Simulation summary

ordered Ba₀.₅Ca₀.₅Pt₂ (F4̄3m)
functional: r2SCAN
main component V_zz of the EFG tensor at Ba: 0.00 ×10²¹ V/m²
main component V_zz of the EFG tensor at Ca: 0.00 ×10²¹ V/m²

ordered Ba₀.₂₅Ca₀.₇₅Zn (P4/mmm)
functional: r2SCAN
main component V_zz of the EFG tensor at Ba: 2.87 ×10²¹ V/m²
η of the EFG at Ba: 0.00
absolute value of the nuclear quadrupole coupling constant of barium: 16.4 MHz
frequency of the uppermost Ba NQR line: 8.18 MHz
main component V_zz of the EFG tensor at Zn: 1.39 ×10²¹ V/m²
η of the EFG at Zn: 0.61

CaY2Au4Zn (R-3m)
functional: r2SCAN
main component V_zz of the EFG tensor at Ca: -0.98 ×10²¹ V/m²
η of the EFG at Ca: 0.00
absolute value of the nuclear quadrupole coupling constant of calcium: 0.970 MHz
frequency of the uppermost Ca NQR line: 0.208 MHz
main component V_zz of the EFG tensor at Y: 3.81 ×10²¹ V/m²
η of the EFG at Y: 0.00

Ca₆Sn₂NCl (Fm3̄m)
functional: r2SCAN+rVV10
main component V_zz of the EFG tensor at Cl: 0.00 ×10²¹ V/m²

CaFe4Ga8 (I4/mmm)
functional: r2SCAN
main component V_zz of the EFG tensor at Ca: 2.35 ×10²¹ V/m²
η of the EFG at Ca: 0.00
absolute value of the nuclear quadrupole coupling constant of calcium: 2.32 MHz
frequency of the uppermost Ca NQR line: 0.497 MHz
main component V_zz of the EFG tensor at Fe: -3.36 ×10²¹ V/m²
η of the EFG at Fe: 0.30

Ca₅Pt₂Ga (I4/mcm)
functional: r2SCAN
main component V_zz of the EFG tensor at Ga: 1.13 ×10²¹ V/m²
η of the EFG at Ga: 0.00
absolute value of the nuclear quadrupole coupling constant of gallium: 4.68 MHz
frequency of the uppermost Ga NQR line: 2.34 MHz

BiPt₂O₄ (I4₁/a)
functional: r2SCAN
main component V_zz of the EFG tensor at Bi: 21.5 ×10²¹ V/m²
η of the EFG at Bi: 0.00
absolute value of the nuclear quadrupole coupling constant of bismuth: 220 MHz
frequency of the uppermost Bi NQR line: 36.6 MHz
main component V_zz of the EFG tensor at O: -6.75 ×10²¹ V/m²
η of the EFG at O: 0.76

Ac₆AsP₅ (C2/m)
functional: r2SCAN+rVV10
main component V_zz of the EFG tensor at As: 0.076 ×10²¹ V/m²
η of the EFG at As: 0.18
absolute value of the nuclear quadrupole coupling constant of arsenic: 0.571 MHz
frequency of the uppermost As NQR line: 0.287 MHz

ThCr2Si2-type CeNi₂As₂
functional: r2SCAN
main component V_zz of the EFG tensor at Ni: 1.75 ×10²¹ V/m²
η of the EFG at Ni: 0.03
absolute value of the nuclear quadrupole coupling constant of nickel: 6.84 MHz
frequency of the uppermost Ni NQR line: 3.42 MHz
main component V_zz of the EFG tensor at As: 15.1 ×10²¹ V/m²
η of the EFG at As: 0.00

Li₆HgI₈ (Fm3̄m)
functional: r2SCAN+rVV10
main component V_zz of the EFG tensor at Li: -0.006 ×10²¹ V/m²
η of the EFG at Li: 0.85
absolute value of the nuclear quadrupole coupling constant of lithium: 0.0055 MHz
frequency of the uppermost Li NQR line: 0.0031 MHz
main component V_zz of the EFG tensor at Hg: 0.00 ×10²¹ V/m²

Ba₃AlSe₄Cl (Pnma)
functional: r2SCAN+rVV10
main component V_zz of the EFG tensor at Al: -0.83 ×10²¹ V/m²
η of the EFG at Al: 0.37
absolute value of the nuclear quadrupole coupling constant of aluminum: 2.96 MHz
frequency of the uppermost Al NQR line: 0.864 MHz
main component V_zz of the EFG tensor at Cl: -2.50 ×10²¹ V/m²
η of the EFG at Cl: 0.88

Na₄GeSe₄·14H₂O (C2)
functional: r2SCAN+rVV10
main component V_zz of the EFG tensor at Ge: 1.52 ×10²¹ V/m²
η of the EFG at Ge: 0.47
absolute value of the nuclear quadrupole coupling constant of germanium: 7.22 MHz
frequency of the uppermost Ge NQR line: 1.18 MHz